DFT results

Compound & Space group & System & experiment & Method & Theoretical minimum direct energy gap [eV] \\
\hline
ordered InP0.75As0.25 & Cm & biaxially strained by +0.5% in the (010) plane & - & HSE06@PBE & 0.942 \\
ordered Mg0.5Cd0.5S & P3m1 & under uniaxial strain of +4.5% in the [11-20] direction & - & PBE+D4 & 1.883 \\
beta-SiC & - & - & smallest direct gap = 6.0 eV (3C, 298 K) & LDA & 4.524 \\
zinc-blende AlSb & - & in the GaSb lattice & unstrained AlSb (F-43m): smallest direct gap = 2.22 eV (300 K) & LDA & 1.901 \\